Calculated properties

a-In–Ga–Zn–O with cation ratio In:Ga:Zn = 1:2:1, O atom (bonded to 1 In and 3 Zn; 3.52 Å from the defect) at an O vacancy (charge 0; the missing O was bonded to 2 In, 1 Ga and 1 Zn; nearest metals Zn at 1.7 Å, In at 2.1 Å, In at 2.1 Å, Ga at 2.5 Å and In at 3.3 Å) by r²SCAN (remark: not checked against measurements; a learned potential made the glass; with the core hole its sign may differ) → initial-state oxygen 1s core-electron binding energy minus its mean value in the film without defects 0.16 eV, initial-state O 1s core-level binding energy shift relative to the same atom in the defect-free structure -0.20 eV
InP (space group F-43m) doped with 6.1×10²⁰ cm⁻³ Mn occupying 3.12% of the In sublattice, periodic array of neutral dopants, at the undoped r2SCAN+rVV10 lattice, site symmetry -43m, no spin-orbit coupling by TASK on r2SCAN geometries (remark: not checked against measurements) → band velocity at EF normalised to the undoped value after correction for band folding by the dopant array 0.94, spectral weight of the band crossing EF after unfolding 83 %, Mn character of the band at the Fermi surface 7.9 %, replaced-atom character of the undoped band at the Fermi surface 0.8 %
C-type Y₂O₃, Si_Y–Hf_Y complex, charge 0, on the Y site with 6 O at 2.25 to 2.33 Å, atom: Hf with 6 O at 2.03 to 2.23 Å, part of the defect by r²SCAN → net Bader charge on Hf in the ground state 2.60 e
a Ge vacancy near the interface of SiO2 on Si0.5Ge0.5(001) strained to Si, 9.0 Å into the Si0.5Ge0.5 from interface 2, at a site bonded to 2 Ge + 2 Si by HSE (remark: one site in one model; a nearby site is lower; a lower state of another sort isn't counted; not converged with the cell's size; this method missed its lab check) → effective correlation energy U_eff at charge state 0 0.47 eV, effective correlation energy U_eff at charge state -1 0.22 eV
SiH₂I₂(ads) → SiHI₂(ads) + H(ads) on MoSi₂(112) (tetragonal, Si termination, F precoverage 14.5 nm⁻²), 1.24 nm² cell by harmonic transition-state theory on RPBE//rev-vdW-DF2 (remark: the surface itself rearranges; an adsorbed state may be short-lived; the layer has a lower arrangement that the search missed; the layer rearranges into a higher form than its reference, and a lower one may exist; may include a further rebuilding of the surface; the reactant is unbound in this method, so this means little) → log10 k_fwd (s⁻¹) at 200 °C -10.0, log10 k_fwd (s⁻¹) at 300 °C -6.1, log10 k_fwd (s⁻¹) at 400 °C -3.3
free-standing (101) slab of tetragonal (P42/nmc) HfO₂ with 5 cation layers, indexed on a 3.6 × 3.6 × 5.2 Å cell, with 6 H2O taken up on each face per 45 Å² cell by r2SCAN on r2SCAN+rVV10 geometries (remark: the same calculation in r2SCAN+rVV10 missed its lab check; the bare film is only metastable) → energy of adsorption on the initially bare film, per H₂O (negative when energetically favoured) -0.993 eV
amorphous indium gallium oxide with an atomic In:Ga ratio of 1:2, H atom (of a hydroxyl; nearest O at 0.991 and 1.80 Å; its O has Ga at 1.91 Å (which has 4 O), In at 2.29 Å (6 O), In at 2.33 Å (6 O)) at interstitial H (charge +1; as a hydroxyl; nearest metals Ga at 2.4 Å, Ga at 2.5 Å, In at 2.5 Å, Ga at 2.6 Å and In at 2.8 Å) by HSE06 on r2SCAN geometries (remark: such values missed their lab check, which had only other elements; a learned potential made the glass) → quadrupolar coupling C_Q(²H) 0.218 MHz, η (EFG) 0.01
aqueous oxidation of the Si-Ge bond of Si(OH)2-Ge on an edge of a ten-atom cage cut from silicon and capped with H, as on a (100) face, with Si elsewhere (a cluster model of SiGe) by H2O2, 3 further explicit waters, etchant at 1 mol/L, multistep oxidation by ωB97M-V/SMD//B3LYP-D4 (remark: this method missed its lab check) → E_elec(PC) rel. to isolated reactants -499.0 kJ/mol
the reaction MoCp(CO)2(NO)* → MoCp(CO)2* + NO* on Mo(110) precovered with 6.8 O per nm², 1.75 nm² cell by harmonic transition-state theory on rev-vdW-DF2 (remark: this method missed its lab check on clean surfaces' barriers; only an estimate, as no saddle converged; may be too fast, as any rise to the separated fragments isn't counted) → log10(reaction probability per collision from the gas) at 300 °C, site blocking by the layer ignored 0.0
orthorhombic ZrSi₂ (space group No. 63), (101) cleavage, C49 structure, axes c < a < b, a cut that shares one atomic plane's atoms between the two sides, with Si outermost on one side and Zr and Si on the other by r²SCAN (remark: this cut was chosen for its relaxed work, and a flat one may break fewer bonds) → traction at a rigid opening displacement of 0.15 Å 14.0 GPa, traction at a rigid opening displacement of 0.3 Å 21.7 GPa, traction at a rigid opening displacement of 0.45 Å 25.0 GPa, traction at a rigid opening displacement of 0.56 Å 25.5 GPa, traction at a rigid opening displacement of 0.6 Å 25.5 GPa, traction at a rigid opening displacement of 0.8 Å 23.4 GPa
Al(C₂H₅)F* → AlF* + C₂H₅* on Al-terminated Ni₂Al₃(101̄1) by r2SCAN+rVV10//rev-vdW-DF2 (remark: the same calculation in rev-vdW-DF2 missed its lab check; the barrier may be too low, as DFT didn't follow the whole path) → activation energy (Ea) relative to the adsorbed reactant state 0.44 eV
pristine Ta(110), ordered monolayer of the thiol C11H22S (R-SH → RS* + ½ H2, R = undec-10-enyl), 4.35 molecules per nm², 1 per cell by BEEF-vdW on rev-vdW-DF2 geometries (remark: not checked against measurements) → reaction energy per molecule relative to the uncoated surface and gas-phase molecules (negative = favorable) -3.23 eV, WF of the uncoated surface 5.01 eV
clean (010) surface of β-Ga₂O₃, C atom (bonded to 3 H and C) of intact adsorbed EtOH, coverage 0.73 per nm² by r2SCAN on r2SCAN+rVV10 geometries (remark: the surface is metastable, as it has a lower form) → C Bader charge (ground state) -0.06 e, Bader atomic charge q(C) in the core-hole final state, hole charge counted -1.14 e, ΔN_Bader of the adsorbate (core-hole state minus ground state, overestimates charge transfer) 0.12
P diffusion along the (112̄2)[11̄00] symmetric tilt grain boundary in hcp Ru by GGA-PBEsol (remark: the same calculation in r2SCAN missed its lab check) → migration barrier of the P_Ru–V_Ru complex in the [11̄00] direction 2.00 eV, migration barrier of the P_Ru–V_Ru complex in the [112̄3̄] direction 1.81 eV, Em of the P interstitial/interstitialcy along [11̄00] 3.04 eV, Em of the P interstitial/interstitialcy along [112̄3̄] 2.47 eV
gas-phase exchange SiF₄ + Si(CH₃)₃(N(CH₃)₂) = SiF₃N(CH₃)₂ + SiF(CH₃)₃ by PW6B95-D3(BJ)//ωB97X-D3(BJ) (remark: not checked against measurements) → activation enthalpy at 298 K relative to the separated reactants on the singlet surface 52.7 kJ/mol
alpha-Al₂O₃ (space group No. 167), point defect Rh_Al, charge -1, spin 1/2, about C1 symmetry, nucleus: Rh with 6 O at 2.03 to 2.21 Å, part of the defect and with the most spin by PBEsol on HSE06 geometries (remark: transition-metal guests' couplings missed their lab check; the orbital term is left out, and may be large) → ¹⁰³Rh isotropic hyperfine parameter a 28.0 MHz, anisotropic ¹⁰³Rh hyperfine constant b (A∥ = a + 2b) -26.2 MHz
4H-SiC (space group P63mc), Ga on Si's site next to P on Si's site, 4H polytype, charge 0, on the Si site with 4 C at 1.89 to 1.90 Å and the Si site with 4 C at 1.88 to 1.89 Å, atom: C with 1 P at 1.78 Å, 2 Si at 1.88 Å and 1 Ga at 2.03 Å, 1.8 Å from the defect by r2SCAN ΔSCF (remark: such values missed their lab check) → C 1s binding energy shift with respect to the corresponding site in the pristine bulk 0.24 eV, C 1s XPS chemical shift vs. the mean of all carbon sites in the defect-free crystal 0.26 eV, initial-state contribution to the C 1s core-level shift relative to the same site in the perfect crystal 0.33 eV, final-state relaxation contribution to the C 1s BE shift from the perfect-lattice value at the same site -0.09 eV
bilayer of H-WSeTe (Te-W-Se from the bottom) on H-WSeTe (Se-W-Te from the bottom) in AbA BcB stacking, sites lettered from the bottom, anions in capitals by rev-vdW-DF2 (remark: not checked against measurements) → ΔV (top vacuum − bottom vacuum) -31.7 mV, interlayer shear phonon frequency with the layers treated as rigid 13.6 cm-1, layer-breathing mode (LBM) frequency for rigid layers 22.7 cm-1, VB splitting at K (top two bands) 51 meV, average electrostatic potential at the top-layer atoms relative to the bottom-layer atoms -28.2 mV
gaseous AsOI, name: iodooxoarsenic by binary-encounter-Bethe (BEB) theory on G0W0 levels//ωB97X-D3(BJ) (remark: not checked against measurements) → Maxwellian-averaged ionization rate coefficient at an electron temperature of 2 eV 4.1e-16 m³/s, Maxwellian-averaged ionization rate coefficient at an electron temperature of 3 eV 3.1e-15 m³/s, Maxwellian-averaged ionization rate coefficient at an electron temperature of 5 eV 1.8e-14 m³/s, Maxwellian-averaged ionization rate coefficient at an electron temperature of 10 eV 8.5e-14 m³/s
TaBr₅ adsorbate on the Al termination of Al₃Ta(110) with an existing C₂H₅ adlayer (5.0 C₂H₅ nm⁻²), 1.4 nm² cell by rev-vdW-DF2 (remark: this method missed its lab check on clean surfaces; it binds differently on the clean surface) → adsorption energy relative to that on the clean surface (positive = destabilized) 1.84 eV
HfSiO4 (space group I41/amd), V migration by the interstitial mechanism, path: the lowest for long-range travel along one line, charge +2 by r²SCAN (remark: the supercell may bias an open shell's anisotropy; not checked against measurements) → dE_m/dε for in-plane biaxial strain, (001) plane (ε > 0 in tension) -124 meV/%, lower limit over orientations of the slope of hopping barrier versus tensile strain, uniaxial loading along [100] -63 meV/%, highest change in migration barrier per unit tensile strain over all orientations, uniaxial stress along [100] -55 meV/%
W at the Σ9 (114)[1-10] symmetric tilt grain boundary in fcc Rh, 0.82 solute atoms per nm² by GGA-PBEsol (remark: the same calculation in r2SCAN missed its lab check) → lowest segregation energy E_seg,min with respect to the most stable solute site in bulk Rh (negative if bound) -0.19 eV
Si, B_Si–Au_Si complex, net spin 2 μB at charge 0 and 3 μB at charge -1 by r²SCAN (remark: the spin is unsure; the pair isn't bound at some charges; such values missed their lab check) → reorganization energy in charge state 0, from the optimized geometry of charge state -1 0.05 eV, Huang–Rhys factor S for relaxation in charge state 0 from the geometry of charge state -1 2.4, effective phonon energy ħΩ in charge state 0, along the 0/-1 configuration coordinate 20 meV, reorganization energy in charge state -1, from the optimized geometry of charge state 0 0.06 eV, Huang–Rhys factor S for relaxation in charge state -1 from the geometry of charge state 0 2.9, effective phonon energy ħΩ in charge state -1, along the 0/-1 configuration coordinate 21 meV
monoclinic InGaZnO₄ (space group No. 10), point defect Rh_Ga, Ga and Zn ordered in rows, charge 0, spin 1, about Cs symmetry, nucleus: Ga with 5 O at 1.87 to 2.19 Å, 3.35 Å from the atom with the most spin, mean of 2 alike by HSE (remark: the isotropic part lacks core polarization) → gallium-69 hyperfine parameter along the principal axis of weakest coupling 18.3 MHz, intermediate-magnitude principal value of the ⁶⁹Ga hyperfine tensor 19.8 MHz, ⁶⁹Ga A-tensor eigenvalue of largest magnitude 23.9 MHz